Computed values

Ga2O3 in the amorphous state, O atom (bonded to 3 Ga at 1.81 to 2.05 Å) (the higher in coupling of 2 such), defect-free, quenched sample 8 | HSE06 on r2SCAN geometries (remark: such values missed their lab check; a learned potential made the glass) | quadrupole coupling C_Q of ¹⁷O: 5.57 MHz
zinc-blende ZnS (F-43m), S on Zn's site, net spin 0 μB at charge +2 and 1 μB at charge +1 | DFT (r2SCAN) (remark: the spin is unsure; one charge would lose its carrier to a band) | mass-weighted displacement ΔQ between the charge states (+2/+1): 6.04 amu^½ Å | largest displacement of an atom between the charge states (+2/+1): 0.49 Å
clean AlN(10-10) surface, ordered monolayer of the phosphonic acid C6H7O3P (R-PO(OH)2 → RPO3H* + H*, R = phenyl, H* on a surface anion), 4.32 molecules per nm², 2 per cell | rev-vdW-DF2 (remark: not checked against measurements; protons moved, so the layer isn't quite the equation's product; the molecules pull a cation off the surface, and may etch it) | reaction energy per molecule (from the uncoated surface and the gas, negative if favourable): -5.86 eV | reaction energy per area (from the uncoated surface and the gas, negative if favourable): -25.3 eV/nm²
organosilicate glass (SiCOH) with CH2 as a quarter of its bridges (modelled as Si32C16O48H32), reaction Si-O + CH3OH → Si-OCH3 + H-O of one molecule with one Si-O bond, at one 1.62 Å bond picked as typical, with the attacked Si bonded to 4 O, and the leaving O to 2 Si at an angle of 128° to the bond | r2SCAN+rVV10 (remark: barely checked against measurements; the glass is a bond-switching model; probably about 0.2 eV too low, to judge by coupled cluster on molecules) | transition-state energy (relative to the free gas and the empty glass): 1.68 eV | activation barrier (from the molecule's lowest state beside the bond): 2.27 eV
amorphous In-Ga oxide (In:Ga = 3:1), O atom (bonded to 3 In and 1 Ga; 3.44 Å from the defect) at interstitial H (charge -1; as a hydroxyl; nearest metals Ga at 2.7 Å, Ga at 2.7 Å, In at 2.8 Å, In at 2.8 Å and Ga at 3.2 Å) | DFT (r2SCAN) (remark: such values missed their lab check; a learned potential made the glass; metals trap two of the electrons, and in HSE06 such forms are almost never as stable as charge +1; includes a lasting rearrangement of the glass) | quadrupole coupling C_Q of ¹⁷O: 2.58 MHz | field-gradient asymmetry η: 0.10
orthorhombic HfO2 (Pca2_1), tungsten at the hafnium position (W_Hf), net spin 1 μB at charge -3 and 0 μB at charge -4 | hybrid DFT (HSE06) (remark: such barriers missed their lab check, and real ones can be far lower) | classical capture barrier from the configuration-coordinate curves (electron capture at charge -3): 0.06 eV | Marcus capture barrier (electron capture at charge -3): 0.04 eV
adsorbed Ni(cyclo[CCHCHCHCH])(NO) on a Ni2Al3(10-11) surface with an Al top layer | rev-vdW-DF2 (remark: some starts fell apart, so it may be short-lived) | Ni-N bond length within the adsorbate: 1.93 Å | N-O bond length within the adsorbate: 1.54 Å
p(2×2)-O on Ir(111) at a quarter monolayer in fcc hollows, band of the bend of CH bonded to two C and Ru (mixed with the bend of CH bonded to two C and Ir; the 3rd highest in wavenumber of 6 such; 3 modes per cell) at the reacting site after the step RuCp2 → Ru(C5H5)* + C5H5*, 1.0 nm² cell | DFT (PBEsol) (remark: such values missed their lab check in r2SCAN+rVV10; the product may have lower forms) | harmonic wavenumber (intensity-weighted mean): 1026 cm-1
4H-SiC (P63mc), Cl on C's site next to Ga on Si's site, in its lowest form at each charge | hybrid DFT (HSE06) (remark: not checked against measurements) | lowest principal value of the elastic dipole (positive if it expands the crystal) (charge +2, Fermi level at the valence band top): 13.6 eV | middle principal value of the elastic dipole (positive if it expands the crystal) (charge +2, Fermi level at the valence band top): 21.0 eV | highest principal value of the elastic dipole (positive if it expands the crystal) (charge +2, Fermi level at the valence band top): 24.0 eV
hydroxylated bixbyite Y2O3(111), with 3.1 bridging OH per nm², surface O atom (bonded to 3 Y, and to Ti of the adsorbate; 1.0 Å below the adsorbate-free surface's top heavy atom) beside the adsorbed product of the step O-H* + TiCl4 → O-TiCl3* + HCl, coverage 0.52 per nm² | r2SCAN ΔSCF on r2SCAN+rVV10 geometries (remark: its lab check passed, but had no case like this; the product may have lower forms) | core-level O 1s binding energy (from the vacuum level of the adsorbate-free surface, calibrated to one measured line): 533.94 eV | core-level O 1s binding-energy shift (relative to the substrate's own line): 1.04 eV | initial-state part of the O 1s shift (relative to the substrate's own line): 1.09 eV | final-state (screening) part of the O 1s shift (relative to the substrate's own line): -0.05 eV
rutile GeO2 (P42/mnm), Mo on Ge's site, net spin 1 μB at charge +1 and 2 μB at charge 0 | DFT (r2SCAN) (remark: this method missed its lab check) | transition level above valence band (+1/0): 1.79 eV | transition level below conduction band (+1/0): 0.71 eV
Pt_W in a-W36Si14N50, mean over sites | DFT (r2SCAN) (remark: a learned potential made the glass) | Bader charge of Pt: -0.64 e | Bader volume of Pt: 19.8 Å³ | magnetic moment of Pt: 0 μB | distance from Pt to its nearest atom: 2.19 Å
reaction N2H4* → 2 NH2* on Ru(0001) precovered with 2.0 tmm per nm², 1.02 nm² cell, tmm: trimethylenemethane | harmonic transition-state theory on rev-vdW-DF2 (remark: this method missed its lab check on clean surfaces' barriers; any barrier to entering the layer is left out) | log10 of the reaction probability per collision from the gas (300 °C, if the layer doesn't block it): 0.0
0°-aligned (parallel) bilayer of MgI2 on its sliding path from AbC–AbC to AbC–BcA stacking, sites lettered from the bottom, anions in capitals | optB86b-vdW (remark: not checked against measurements) | lattice constant (fixed at the lone layer's): 4.146 Å
clean NiAl(110), W atom (bonded to O and 4 Cl, and to Ni of the surface) of intact adsorbed WOCl4, coverage 1.08 per nm² | PBEsol ΔSCF on r2SCAN+rVV10 geometries (remark: its lab check passed, but had no case like this; partly dissociated, with a bond stretched by over 18%; its calibration, in a metal, may not carry over; less sure for a transition metal in a compound) | core-level W 4f7/2 binding energy (from the Fermi level, calibrated to one measured line): 32.74 eV
H3PO4 attack on a GeH(SiH3)2-OH cluster representing SiGe with Ge–O bond rupture in aqueous medium, 3 further explicit waters, etchant at 1 mol/L, associative path | ωB97M-V/SMD//B3LYP-D4 (remark: this method missed its lab check) | electronic energy of the reactant complex relative to the separated reactants: -44.3 kJ/mol | electronic energy of the first transition state relative to the separated reactants (Ge-O forms and H transfer): -15.2 kJ/mol | electronic energy of the intermediate relative to the separated reactants (adduct): -50.1 kJ/mol | electronic energy of the product complex relative to the separated reactants: -66.2 kJ/mol